DFT results

According to PET-OMat-S (machine-learned potential), LaNi5Al2 (I4/mmm) has a Voigt–Reuss–Hill shear modulus of 38.73 GPa, a Hill Young's modulus E_H of 104.6 GPa, an elastic stiffness coefficient c11 of 187.4 GPa, an elastic stiffness coefficient c12 of 65.06 GPa, an elastic stiffness coefficient c13 of 97.31 GPa and an elastic stiffness coefficient c33 of 158.9 GPa.
At the EAM (force field) level, Ti2W3 (R-3m) (+3% biaxial strain in (0001), no Poisson relaxation) (remark: without LO-TO splitting) shows a highest phonon wavenumber at q = 0 (without LO–TO splitting) of 269 cm⁻¹.